With r2SCAN+rVV10, we obtain for the reaction Si2H6(g) + H* → SiH3* + SiH4(g) (exchange with a surface group; the two bonds swap partners) at a surface Ge atom next to Ge on H-terminated Si(001)-(2×1) (2.36 nm² supercell) a R(Si-Ge) in the transition-state geometry, new bond of 2.98 angstrom, a R(Si-H) in the transition-state geometry, new bond of 1.75 angstrom, a d(Si–Si) at the TS (bond cleaved) of 2.72 angstrom, a d(Ge–H) at the TS (bond cleaved) of 2.27 angstrom and a lower bound on the magnitude of the imaginary frequency at the transition state of 788 cm^-1.
Calculations on the reaction SiCl4(g) → SiCl3* + Cl* (dissociative adsorption) at two bonded surface atoms (bare Ge and bare Ge) on otherwise H-terminated Ge(110) (1.36 nm² supercell) with r2SCAN+rVV10 yield a R(Si-Ge) in the transition-state geometry, new bond of 2.96 angstrom, a R(Cl-Ge) in the transition-state geometry, new bond of 2.60 angstrom, a d(Si–Cl) at the TS (bond cleaved) of 2.19 angstrom and a lower bound on the magnitude of the imaginary frequency at the transition state of 104 cm^-1.